Compound & Case & Functional & Remark & Kinetic energy of the Si ejected from the back [eV] & Exit angle of the Si ejected from the back (from the normal) [degrees] \\
\hline
Si(100)-(2×1), with one H on each dimer atom & one impact of a neutral 50 eV Ar atom, incident along the normal, aimed at a point 0.1 Å from the middle of the widest gap between the top atoms, on a line that passes 1.91 Å from Si 1.2 Å below the top and 0.15 Å from Si 2.5 Å below the top, slab at 0 K & r2SCAN molecular dynamics & not checked against measurements; the slab is thin for this impact; one trajectory, not a mean & 22.99 & 10 \\